At the r²SCAN level, monoclinic Al₃As₃In₃N₂Sb (Cm, No. 8) (remark: doubtful: the cell and its end members may not have kept one structure) shows an energy of mixing from In3Al3As5Sb and In3Al3N5Sb in the Cm structure of 116.4 meV/atom.
According to HSE, monoclinic Al₃As₂In₃N₃Sb (Cm, No. 8) (remark: doubtful: it includes the strain energy of another functional's geometry) has an energy of mixing from In3Al3As5Sb and In3Al3N5Sb in the Cm structure of 171.0 meV/atom.